When CoCuAs (No. 216) is calculated with RPA@PBEsol (remark: doubtful: it includes the strain energy of another functional's geometry), the ΔE_f is 0.08 eV per atom. When SrPtCuZn (R3m) is calculated with PET-OMat-S (machine-learned potential), the C44 is 12.39 GPa, the ν (Hill average) is 0.306, the longitudinal wave velocity of the polycrystalline aggregate is 3.268 km s⁻¹, the transverse wave speed c_T in a polycrystalline solid is 1.729 km s⁻¹ and the θ_D from elastic constants is 204.9 K. When MgZr₃As (No. 221) is calculated with SCAN, the ΔE_f is -0.12 eV per atom. We ran PET-OMat-S (machine-learned potential) on PdCoPt₂ (No. 123) (remark: without LO-TO splitting) and found that its highest Γ-point phonon frequency is 209 1/cm.